First-principles data

## 1T-rhodium ditelluride, geometry optimized at the r²SCAN level
LAK + Boltzmann transport with a constant mean free path results
remark: the same calculation in r2SCAN missed its lab check; without dispersion, so weakly bound layers or chains may lie too far apart
Hall carrier density at 295 K from the absolute value of the average Hall coefficient: 2.90 ×10²² cm⁻³
Hall mobility at 295 K divided by the mean free path in nm: 1.51 cm²/(V s)

## scandium ruthenium phosphide ScRuP (P6̄2m, No. 189), geometry optimized at the r²SCAN level
r2SCAN + Boltzmann transport with a constant mean free path results
remark: this method missed its lab check; so anisotropic that a polycrystal's value can lie far from the mean
Hall carrier density at 295 K from the absolute value of the average Hall coefficient: 0.402 ×10²² cm⁻³

## strontium ruthenium phosphide SrRu₂P₂ (I4/mmm, No. 139), geometry optimized at the r²SCAN level
LAK + Boltzmann transport with a constant mean free path results
remark: the same calculation in r2SCAN missed its lab check
Hall carrier density at 295 K from the absolute value of the average Hall coefficient: 2.98 ×10²² cm⁻³
Hall mobility at 295 K divided by the mean free path in nm: 1.04 cm²/(V s)

## antifluorite dirhodium phosphide, geometry optimized at the r²SCAN level
HSE06 + Boltzmann transport with a constant mean free path results
remark: the same calculation in r2SCAN missed its lab check
Hall carrier density at 295 K from the absolute value of the average Hall coefficient: 2.54 ×10²² cm⁻³
Hall mobility at 295 K divided by the mean free path in nm: 2.54 cm²/(V s)

## C15 CaPd2 (Fd-3m), r2SCAN structure
LAK + Boltzmann transport with a constant mean free path results
remark: the same calculation in r2SCAN missed its lab check
Hall carrier density at 295 K from the absolute value of the average Hall coefficient: 2.11 ×10²² cm⁻³
Hall mobility at 295 K divided by the mean free path in nm: 1.59 cm²/(V s)

## Rh2Ga9 (P21/c), r2SCAN structure, axes b < a < c
r2SCAN + spin-orbit coupling + Boltzmann transport with a constant mean free path results
remark: the same calculation in r2SCAN missed its lab check
Hall carrier density at 295 K from the absolute value of the average Hall coefficient: 4.29 ×10²² cm⁻³
Hall mobility at 295 K divided by the mean free path in nm: 0.539 cm²/(V s)

## YPt2Si2 (I4/mmm), r2SCAN structure
PBEsol + Boltzmann transport with a constant mean free path results
remark: the same calculation in r2SCAN missed its lab check
Hall carrier density at 295 K from the absolute value of the average Hall coefficient: 5.98 ×10²² cm⁻³
Hall mobility at 295 K divided by the mean free path in nm: 0.940 cm²/(V s)

## A15 Nb₃Te, geometry optimized at the r²SCAN level
r2SCAN + spin-orbit coupling + Boltzmann transport with a constant mean free path results
remark: the same calculation in r2SCAN missed its lab check
Hall carrier density at 295 K from the absolute value of the average Hall coefficient: 2.18 ×10²² cm⁻³
Hall mobility at 295 K divided by the mean free path in nm: 2.21 cm²/(V s)

## Sc3TlC (Pm-3m), r2SCAN structure
LAK + Boltzmann transport with a constant mean free path results
remark: the same calculation in r2SCAN missed its lab check; its Fermi surface is small, so slight doping could change this greatly
Hall carrier density at 295 K from the absolute value of the average Hall coefficient: 0.0338 ×10²² cm⁻³
Hall mobility at 295 K divided by the mean free path in nm: 6.08 cm²/(V s)

## YNiC2 (Amm2), r2SCAN structure, axes a < b < c
HSE06 + Boltzmann transport with a constant mean free path results
remark: the same calculation in r2SCAN missed its lab check; the lattice has imaginary phonons at 295 K in one or more functionals; so anisotropic that a polycrystal's value can lie far from the mean
Hall carrier density at 295 K from the absolute value of the average Hall coefficient: 0.663 ×10²² cm⁻³
Hall mobility at 295 K divided by the mean free path in nm: 4.33 cm²/(V s)

## lithium silver germanide LiAg₂Ge (Fm3̄m, No. 225), geometry optimized at the r²SCAN level
r2SCAN + Boltzmann transport with a constant mean free path results
remark: this method missed its lab check
Hall carrier density at 295 K from the absolute value of the average Hall coefficient: 3.00 ×10²² cm⁻³
Hall mobility at 295 K divided by the mean free path in nm: 1.77 cm²/(V s)

## Y2Au2Sn (P42/mnm), r2SCAN structure
LAK + Boltzmann transport with a constant mean free path results
remark: the same calculation in r2SCAN missed its lab check; so anisotropic that a polycrystal's value can lie far from the mean
Hall carrier density at 295 K from the absolute value of the average Hall coefficient: 2.36 ×10²² cm⁻³
Hall mobility at 295 K divided by the mean free path in nm: 0.979 cm²/(V s)

## Ni3Sn-type La₃Al (P6₃/mmc, No. 194), geometry optimized at the r²SCAN level
HSE06 + Boltzmann transport with a constant mean free path results
remark: the same calculation in r2SCAN missed its lab check
Hall carrier density at 295 K from the absolute value of the average Hall coefficient: 5.23 ×10²² cm⁻³
Hall mobility at 295 K divided by the mean free path in nm: 0.783 cm²/(V s)

## intermetallic Al₅Mo (R3̄c, No. 167), geometry optimized at the r²SCAN level
LAK + Boltzmann transport with a constant mean free path results
remark: the same calculation in r2SCAN missed its lab check
Hall carrier density at 295 K from the absolute value of the average Hall coefficient: 1.62 ×10²² cm⁻³
Hall mobility at 295 K divided by the mean free path in nm: 1.79 cm²/(V s)

## intermetallic Lu₂Ni₂In (Cmmm, No. 65), r²SCAN geometry, c < a < b setting
HSE06 + Boltzmann transport with a constant mean free path results
remark: the same calculation in r2SCAN missed its lab check; so anisotropic that a polycrystal's value can lie far from the mean
Hall carrier density at 295 K from the absolute value of the average Hall coefficient: 4.73 ×10²² cm⁻³
Hall mobility at 295 K divided by the mean free path in nm: 1.00 cm²/(V s)

## Y4Rh9Si5 (R-3m), r2SCAN structure
LAK + Boltzmann transport with a constant mean free path results
remark: the same calculation in r2SCAN missed its lab check; so anisotropic that a polycrystal's value can lie far from the mean
Hall carrier density at 295 K from the absolute value of the average Hall coefficient: 1.48 ×10²² cm⁻³
Hall mobility at 295 K divided by the mean free path in nm: 2.04 cm²/(V s)